Calculated properties

Crystal & Space group & System & expt. & Method & Result \\
\hline
Ta2MoNi & P4/mmm & - & - & PBEsol & lowest optical-branch frequency at the BZ center (negative for an imaginary mode) 98.27 1/cm \\
hexagonal La2Cu2GeAl & #187 & - & - & PBEsol & lowest optical-branch frequency at the BZ center (negative for an imaginary mode) 35.27 1/cm \\
Zr4RuCu & Cmmm & -1% biaxial strain in the (100) plane & - & PET-OMAD-S (machine-learned potential) & lowest optical-branch frequency at the BZ center (negative for an imaginary mode) 82.64 1/cm \\
coesite (SiO2) & - & -1% equibiaxial strain in (010) & unstrained SiO2 (amorphous): electronic permittivity 2.25; unstrained SiO2 (coesite, C2/c): refractive index 1.6 (at 589 nm) & PBEsol & lowest optical-branch frequency at the BZ center (negative for an imaginary mode) 80.97 1/cm; relative permittivity ε_r (electronic contribution, averaged over directions) 2.697; orientationally averaged refractive index in the long-wavelength limit 1.642 \\
B3 MgSe & - & under biaxial strain of +2.4% in the (111) plane, other dimensions fixed & unstrained MgSe (phase not stated): refractive index 2.42 (at 589 nm); unstrained MgSe (rock-salt, Fm-3m): electronic permittivity 5.95 & r²SCAN+D3(BJ) & lowest optical-branch frequency at the BZ center (negative for an imaginary mode) 258.5 1/cm; relative permittivity ε_r (electronic contribution, averaged over directions) 4.239; orientationally averaged refractive index in the long-wavelength limit 2.059; refractive index difference n_e − n_o -0.006 \\
Ag6Al & C2/m & - & - & MACE-MPA-0 (machine-learned potential) & lowest optical-branch frequency at the BZ center (negative for an imaginary mode) 57.92 1/cm \\
CaC2N2Se2 & C2/c & +3.6% uniaxial strain along [010] & - & PET-OMat-S (machine-learned potential) & lowest optical-branch frequency at the BZ center (negative for an imaginary mode) -27.25 1/cm \\
orthorhombic AlInSbBi & #25 & - & - & PET-OMAD-S+D3(BJ) (machine-learned potential) & lowest optical-branch frequency at the BZ center (negative for an imaginary mode) 37.53 1/cm \\